Compound	System	Functional	Remark	¹⁷O quadrupole coupling constant (C_Q) [MHz]
low-density a-InGaZnO4 (ρ = 5.24 g/cm³)	O atom (bonded to 1 In, 1 Ga and 2 Zn; to 1 In, 1 Ga and 1 Zn without the defect; 3.09 Å from the defect) at interstitial H (charge -1; as a hydroxyl; nearest metals Ga at 2.4 Å, Zn at 2.8 Å, In at 2.9 Å, Ga at 3.0 Å and Ga at 3.2 Å)	LAK on r2SCAN geometries	such values missed their lab check; a learned potential made the glass; it may ionize in a larger cell; metals trap two of the electrons, and in HSE06 such forms are almost never as stable as charge +1; includes a lasting rearrangement of the glass	-2.76